According to hybrid DFT (HSE06), a neutral Cu monovacancy in Cu2Se2Sr (P-3m1, trigonal) (periodic cell with 45 atoms) has a calculated largest gap near E_F of 1.730 eV and a calculated ε(lowest unoccupied) − ε(highest occupied) of 0.000 eV.